Computed values

When MgNbRuGa [F-43m] is calculated with DFT-r2SCAN, the avg. Bader vol. (Mg) is 5.1 Å3, the avg. Bader vol. (Nb) is 16.5 Å3, the avg. Bader vol. (Ru) is 22.5 Å3 and the avg. Bader vol. (Ga) is 17.2 Å3.